tetragonal CoRuPd2Si2 (P-4m2); r2SCAN (remark: doubtful: the result may have an error that comes from the set-up or the analysis); highest zone-centre vibration of the computed cell: 412.9 cm⁻¹
luzonite-type In0.25Ga0.75N; PBEsol; highest zone-centre vibration of the computed cell: 649.2 cm⁻¹; energy of mixing from GaN and InN in the F-43m structure: 41.71 meV/atom
triclinic V2AlZn2 (P1); PET-OMat-S (machine-learned potential); highest zone-centre vibration of the computed cell: 318.8 cm⁻¹
tetragonal CaZnW2O8 (I-4); r2SCAN; highest zone-centre vibration of the computed cell: 914.4 cm⁻¹
tetragonal bismuth(III) oxybromide (P4/nmm); r²SCAN+D3(BJ); highest zone-centre vibration of the computed cell: 486.1 cm⁻¹
HfCl2IBr (Pc); r²SCAN+D3(BJ); highest zone-centre vibration of the computed cell: 298.8 cm⁻¹; energy of mixing from HfCl2Br2 and HfCl2I2 in the P2/c structure: 3.595 meV/atom
orthorhombic CsKMg2SbAs (Imm2); HSE06; highest zone-centre vibration of the computed cell: 296.5 cm⁻¹; energy of mixing from CsKMg2Sb2 and CsKMg2As2 in the P4mm structure: 8.325 meV/atom
orthorhombic Mg2BiAsO6 (Cmcm); r2SCAN; highest zone-centre vibration of the computed cell: 942.0 cm⁻¹